Calculated properties

DFT-r2SCAN gives Ni2PdRuGe4 in Pm, No. 6 (+1.5% equibiaxial strain in (001), other strain components zero) an electronic density of states near the Fermi level (within about 0.2 eV) of 0.358 states/eV per atom, an elastic strain energy of 6.687 meV atom⁻¹ and an average in-plane normal stress (+ tensile, − compressive) of 4.942 GPa.
DFT-PBE gives scandium orthotantalate in P2_1, No. 4 a computed Eg^dir of 3.293 eV.
MACE-MPA-0 (machine-learned potential) gives PdIrGe in P6_3/mmc, No. 194 an atomic volume of 14.7 Å^3/atom.
PBE+D3 predicts that ordered In0.5Ga0.5S0.5Se0.5 in R3m, No. 160 has a hole effective mass mh* harmonically averaged over directions of 0.280 m₀.
DFT-PBE gives Ga4CaO7 in C2/c, No. 15 ((001) plane strained biaxially by +2%) (remark: doubtful) a hole effective mass mh* harmonically averaged over directions of 1.704 m₀.
HSE06@PBE predicts that LaBiAl2O6 in P42/mcm has a computed Eg of 4.53 eV.
DFT-PBE predicts that Sn2AlLiO6 in Pmm2, No. 25 has an E_form of -1.68 eV per atom.
MACE-MPA-0 (machine-learned potential) predicts that Hg2AsBr in R-3m has a wavenumber of the lowest-lying optical phonon at the Brillouin zone centre (negative if imaginary) of -46.05 1/cm.
DFT (LDA) predicts that RuFeSe4 in P2/m has an average distance from the Se site to its first coordination shell of 2.401 Å.
DFT-r2SCAN gives calcite-type lutetium orthoborate ((0001) plane strained biaxially by -2%) an electron effective mass of 0.50 m₀.
GFN1-xTB (tight binding) predicts that ordered W0.5Mo0.5SSe in P-6m2, No. 187 ((0001) plane strained biaxially by -3%) (remark: doubtful: it relaxed to a cell whose proportions differ from the given one's by over 8%) has an elastic strain energy of 21.11 meV atom⁻¹ and an average in-plane normal stress (+ tensile, − compressive) of -6.550 GPa.
DFT-r2SCAN predicts that cuprous tetrachloroaluminate in P2/m, No. 10 (+1.2% uniaxial strain parallel to [100]) (remark: doubtful) has a hole effective mass mh* harmonically averaged over directions of 5.032 m₀.
Stillinger-Weber (force field) predicts that Zn2Hg4Se3Te3 in Pm, No. 6 (remark: without LO-TO splitting) has a maximum zone-center phonon frequency (no LO-TO splitting) of 295 1/cm.
DFT-PBEsol gives Chevrel-phase TlMo6S8 an electronic density of states near the Fermi level (within about 0.4 eV) of 0.546 states/eV per atom.
vdW-DF-cx gives Mo4V in Fmmm, No. 69 (-1.5% uniaxial strain parallel to [100]) a computed Eg of 0.00 eV.
DFT-PBE predicts that NiZrSi2 in Pmn2_1, No. 31 has a maximum first-shell bond length around nickel of 2.643 Å.
DFT (LDA) predicts that CoNiTaSi in P4mm has a ρ_calc of 11.25 g/cm3, a mean distance to the closest neighbouring atom of 2.406 Å, a cell parameter a of 2.816 Å, a lattice constant c of 6.080 Å and a mean distance d_avg of the 6 nearest atoms from the Ta site of 2.634 Å.
DFT-PBE predicts that Al2Pb in I4/mmm has an E_form of 0.23 eV per atom.
PET-OMat-S (machine-learned potential) gives PdCoSi2 in P2_1, No. 4 ((001) plane strained biaxially by -4.5%) an elastic strain energy of 25.17 meV atom⁻¹ and an average in-plane normal stress (+ tensile, − compressive) of -6.221 GPa.
DFT-PBEsol predicts that Hf2Ge3O10 in C2/m (remark: doubtful) has a hole effective mass mh* harmonically averaged over directions of 1.115 m₀.
HSE06@PBE predicts that HfZrO4 in Pmmn (-3% biaxial strain in the (001) plane) has a computed Eg of 6.35 eV.
DFT (LDA) gives GaBSb2 in P-6m2, No. 187 an atomic volume of 21.1 Å^3/atom.
PBE+U predicts that SrVFeO4 in Cm has an E_form of -2.38 eV per atom.
DFT-PBEsol predicts that PdTiSi2 in P2_1/m, No. 11 (shear strain of +3.6% between the [001] and [010] directions) has an electronic density of states near the Fermi level (within about 0.2 eV) of 0.334 states/eV per atom, an elastic strain energy of 4.907 meV atom⁻¹ and a shear stress component of 2.986 GPa.